With PBEsol ΔSCF on r²SCAN+rVV10 geometries, we obtain for an O atom (bonded to C and Sn, and to Cu of the surface; one of 2 alike) of intact adsorbed Sn(OMe)4 on bare Cu(111) slab (coverage 1.14 per nm²) (remark: not checked against measurements; partly dissociated, with a bond stretched by over 18%) a core-level O 1s binding-energy shift (relative to O bonded to C and Sn in gaseous Sn(OMe)4, after adding the adsorbate-free surface's work function) of -1.98 eV.
Calculations on the aqueous cleavage of the W-O bond of WO2(OH)-OWO2OH (a cluster model of WO3) by H2O2 (keeping its O-O bond) (3 further explicit waters, etchant at 1 mol/L, a path on which the metal first binds the new group) with ωB97M-V/SMD//B3LYP-D4 (remark: this method missed its lab check; includes the metal's uptake of water; the metal may hold too few waters; forms with a further bridge, which can be much lower, were left out) yield a Gibbs energy of the first transition state relative to the separated reactants (W-O forms, 25 °C) of -21.2 kJ/mol, a Gibbs energy of the first intermediate relative to the separated reactants (with the bond whole and a new group other than water on the metal, 25 °C) of -37.0 kJ/mol, a Gibbs energy of the second transition state relative to the separated reactants (H transfer, 25 °C) of -8.0 kJ/mol, a Gibbs energy of the second intermediate relative to the separated reactants (with the bond whole and a new group other than water on the metal, 25 °C) of -31.7 kJ/mol and a Gibbs energy of the third transition state relative to the separated reactants (W-O breaks and H transfer, 25 °C) of -13.6 kJ/mol.
Calculations on the elementary step Si3H8* → H* + SiH3SiHSiH3* on an Si-terminated MnP-type RhSi(011) slab (lattice setting b < a < c) carrying 12.6 preadsorbed Si per nm² (1.58 nm² cell) with harmonic transition-state theory on rev-vdW-DF2 (remark: this method missed its lab check on clean surfaces' barriers; the search may have missed a lower arrangement of the layer) yield a log10 of the forward rate constant in s⁻¹ (200 °C) of 9.9, a log10 of the forward rate constant in s⁻¹ (300 °C) of 10.2, a log10 of the forward rate constant in s⁻¹ (400 °C) of 10.5, a log10 of the backward rate constant in s⁻¹ (300 °C, per site at unit coverages) of 3.7 and a log10 of the reaction probability per collision from the gas (300 °C) of -1.4.
With PBEsol ΔSCF on HSE06 geometries, we obtain for an O atom (bonded to 2 Si at 1.61 to 1.70 Å with an angle of 161°; 1.7 Å from the defect's centre; at the Si0.5Ge0.5/SiO2 interface at the channel's lower face) at a Si dangling bond (backed by one Ge, one O and one Si) (charge -1; at the Si0.5Ge0.5/SiO2 interface at the channel's lower face) in a stack of HfO2/SiO2 on Si0.5Ge0.5(001) pseudomorphically strained to Si (remark: atoms' shifts narrowly missed their lab check; one small model of the interface; the alloy is an ordered stand-in) a core-level O 1s binding-energy shift (relative to the mean line inside the amorphous SiO2 on the channel's upper face without the defect) of -2.07 eV, an initial-state part of the O 1s shift (relative to the mean line inside the amorphous SiO2 on the channel's upper face without the defect) of -0.80 eV and a final-state (screening) part of the O 1s shift (relative to the mean line inside the amorphous SiO2 on the channel's upper face without the defect) of -1.27 eV.
Calculations on a N–N defect pair (N_i–N_i) in aluminium nitride (charge +1, spin 1/2, about C1 symmetry, nucleus: N with 1 N at 1.39 Å and 3 Al at 1.88 to 1.97 Å, 2.38 Å from the atom with the most spin) with r²SCAN on HSE06 geometries yield a quadrupole coupling eQVzz/h of ¹⁴N of 5.29 MHz and a net spin on the atom (in its Voronoi cell) of 0.058 electrons.
With r2SCAN, we obtain for a Sn-vacancy complex (VC–SnC) in diamond (carbon) (net spin 1 μB at charge +1 and 2 μB at charge 0) (remark: this method missed its lab check) a transition level above valence band (+1/0) of 0.44 eV and a transition level below conduction band (+1/0) of 3.91 eV.
With RPBE on rescaled r²SCAN geometries, we obtain for a freestanding 0.87-nm-thick (111)-oriented thin film of titanium disilicide (Fddd) (with a the shortest axis and c the longest, 14 atomic layers, both faces Si-terminated and cut 0.28 Å above the next Si layer, with 4.4 N atoms/nm² adsorbed in an ordered layer on the top face, 300 K, current along [1-10]) (remark: not checked against measurements) a ballistic conductance per width (Fermi level shifted by -0.2 eV) of 4.80 G₀/nm, a ballistic conductance per width (Fermi level shifted by -0.1 eV) of 4.59 G₀/nm, a ballistic conductance per width (Fermi level shifted by +0.1 eV) of 4.45 G₀/nm and a ballistic conductance per width (Fermi level shifted by +0.2 eV) of 3.99 G₀/nm.
Calculations on a single Ru adatom at a type-A step edge (square microfacet) of Ru(0001) with every third edge atom replaced by Mn with transition-state theory on PBEsol (remark: the same calculation in r2SCAN+rVV10 missed its lab check on barriers; the added element's arrangement is assumed; the prefactor is assumed, and may be tenfold off) yield a rate per path of descending the step by exchange (25 °C) of 930000 s⁻¹, a rate per path of descending the step by exchange (100 °C) of 1.9e+07 s⁻¹, a rate per path of descending the step by exchange (250 °C) of 6.2e+08 s⁻¹ and a rate per path of descending the step by exchange (400 °C) of 4.2e+09 s⁻¹.
Calculations on surface decomposition of CH2CHNH2* to CHCHNH2* + H* on the Al termination of NiAl(100) with RPBE//rev-vdW-DF2 yield an activation barrier from the adsorbed reactant of 1.42 eV and an energy of the transition state relative to the gas-phase reactant of -0.32 eV.
Calculations on a H–P defect pair (H_i–P_Si) in zircon-type hafnium orthosilicate (charge -1, spin 1/2, about C1 symmetry, nucleus: O with 1 P at 1.78 Å and 2 Hf at 2.09 to 2.23 Å, 1.78 Å from the atom with the most spin) with r²SCAN on HSE06 geometries (remark: this charge is never the stable one; in a test radical the isotropic part was over 25% off the all-electron value) yield an isotropic ¹⁷O hyperfine coupling a of -110 MHz and an axial ¹⁷O hyperfine coupling b (A∥ = a + 2b) of -11.8 MHz.
With r2SCAN, we obtain for a Re-for-Os substitution (ReOs) in OsAl (Pm-3m) (remark: not checked against measurements) a solution energy (against bulk Re and bulk Os) of 0.78 eV.
Calculations on a Re-for-Ga substitution (ReGa) in monoclinic gallia (on the Ga site with 6 O neighbours at a mean 2.00 Å, net spin 1 μB at charge +3 and 2 μB at charge +2) with HISS (remark: the host also self-traps holes; such values missed their lab check) yield a vertical emission energy if radiative (hole capture at charge +2) of 0.33 eV and a vertical photoionization energy (hole release from charge +3) of 2.56 eV.
Calculations on a PKA on the Se sublattice of tungsten(IV) selenide (2H polytype, bonded to 3 W, 150-atom cell at 0 K, at r2SCAN+rVV10's lattice, kicked about 3° off [10-10], 65° from pointing at a bonded neighbour, on a line that passes 1.5 Å from the W atom 3.9 Å ahead, one trajectory after a recoil of 51.4 eV) with r²SCAN molecular dynamics yield a distance of the struck atom from its site (at 62.08 fs) of 4.64 Å, a distance of the struck atom from its site (at 94.17 fs) of 5.69 Å, a distance of the struck atom from its site (at 140.08 fs) of 6.47 Å, a distance of the struck atom from its site (at 208.18 fs) of 6.96 Å, a distance of the struck atom from its site (at 308.52 fs) of 6.60 Å and a distance of the struck atom from its site (at 464.94 fs) of 6.65 Å.
Calculations on Nd-doped polar orthorhombic ZrO2 (Pca2₁) with Nd on 6.25% of cation sites and charge-compensating vacancies on 1.56% of O sites (clamped to the polar phase's (111) plane at 0% biaxial strain, in its own lowest orientation, one quasi-random Zr30Nd2O63 cell) with PBEsol (remark: not checked against measurements) yield an energy relative to the polar Pca21 film of 0.0 meV per formula unit.
Calculations on the band of the Ti-O stretch of O bonded to Hf and Ti (one mode per cell) at the reacting site after the step Hf-O-H* + Ti(OMe)4 → Hf-O-Ti(OMe)3* + MeOH (earlier: HfCl4 binds at O-H and loses Cl as HCl, then H2O replaces the grafted group's Cl with OH, releasing HCl (three times)) on hydroxylated α-cristobalite SiO2(101) (single silanols, 4.9 OH/nm²) (1.6 nm² cell) with PBEsol (remark: not checked against measurements; the product may have lower forms; less sure, as it couples to atoms that were held) yield an infrared intensity (per cell, field normal to the surface) of 250 km/mol.
Calculations on a C vacancy with added H near the interface of SiO2 on the polar faces of 4H-SiC (3.8 Å into the 4H-SiC from interface 1, the Si face, (0001), of 4H-SiC against SiO2) with r2SCAN (remark: one site in one model; the passivant doesn't stay bonded at the defect; not checked against measurements) yield a binding energy (positive if bound) relative to a free H atom (charge -1 before and after) of 2.75 eV and a binding energy (positive if bound) relative to a free H atom (Fermi level at the CBM of 4H-SiC) of 2.36 eV.
Calculations on an orthorhombic (Pca2_1) Hf0.5Zr0.5O2(001) ferroelectric capacitor with N-terminated ZrN(111) electrodes at zero bias (8 cation planes thick, ordered alloy, rock-salt ZrN strained to fit the film, abrupt single-domain model, polarization counted from cubic fluorite) with TASK on r²SCAN+rVV10 geometries (remark: the same calculation in r2SCAN+rVV10 missed its lab check; the electrode is strained by up to 6.7%; an electrode reconstructed; includes any change in the interface's bonding) yield a change in the electron barrier on polarization switching (pointing away from the electrode minus toward it) of -0.51 eV.
Calculations on the reaction GaCl3(g) + H* → GaCl2* + HCl(g) (exchange with a surface group; the molecule's Cl atom bonds to the surface group's H atom, and the rest of the molecule stays on the surface) at a surface N atom on H-covered GaN(000-1) (H on three top atoms in four, 1.05 nm² cell) with ωB97M-V//r²SCAN+rVV10 (remark: not checked against measurements) yield a reaction energy (from the separated reactants to the separated products) of -0.26 eV.
With LAK on r²SCAN geometries, we obtain for a Zn atom (bonded to 5 O; 2.81 Å from the defect) at an O vacancy holding two H (charge +2; as one H on metal and a hydroxyl; the missing O was bonded to 3 Ga; nearest metals Ga at 1.9 Å, Ga at 2.0 Å, Ga at 2.1 Å, Zn at 3.0 Å and Ga at 3.1 Å) in amorphous Ga-Zn oxide (Ga:Zn = 5:1) (remark: such values missed their lab check; a learned potential made the glass) a quadrupole coupling C_Q of ⁶⁷Zn of -8.6 MHz.
Calculations on Si at the (114)[1-10] Σ9 STGB of bcc W (substituting for W, 2.35 solute atoms per nm²) with PBEsol + Landauer transport (remark: the same calculation in r2SCAN missed its lab check on pure metals' clean boundaries; may not be converged; the boundary changed form in its last relaxation) yield a specific resistance added to the clean boundary's of 0.1 fΩ m², a specific resistance of 1.33 fΩ m², a mean electron reflection probability of 55.9 % and a Landauer conductance per area of 0.4202 ×10¹⁵ S/m².
Calculations on a Mg–Cu defect pair (MgZn–CuZn) in zinc(II) oxide (charge +1, spin 1, about C1 symmetry, nucleus: Cu with 4 O at 1.89 to 1.90 Å, part of the defect and with the most spin) with HSE06 (remark: not checked against measurements) yield a quadrupole coupling eQVzz/h of ⁶³Cu of -60.3 MHz and a field-gradient asymmetry η of 0.10.
With r2SCAN, we obtain for an additional atom of cadmium in pentatitanium trisilicide (P63/mcm) (having taken the site of one Si, which it pushed off) a magnetic moment of Cd of 0 μB, a relaxation volume of 21.2 Å³, a shortest Cd-Ti distance of 2.69 Å and a shortest Cd-Si distance of 2.97 Å.
With r²SCAN-D4/SMD//B3LYP-D4 with 12 explicit outer waters, we obtain for the aqueous equilibrium [Ba(H2O)9]²⁺ + C2O4²⁻ ⇌ [Ba(C2O4)(H2O)8] + H2O (ligand, in any protonation state: oxalate) (remark: the same calculation in ωB97M-V/SMD missed its lab check; the method's mean absolute error on like measurements is 2.9 log units) a log10 of the binding constant at 25 °C of 2.6.
With r2SCAN, we obtain for a C-for-Y substitution (CY) in trigonal yttrium oxide fluoride (remark: the spin is unsure) a local moment on the C atom (charge -4, in its PAW sphere) of 0.25 μB.